Simulation summary

Within MACE-MPA-0 (machine-learned potential), AgInOS (P3m1) is found to have a frequency of the lowest Γ-point optical mode (negative values denote imaginary frequencies) of 15.74 1/cm.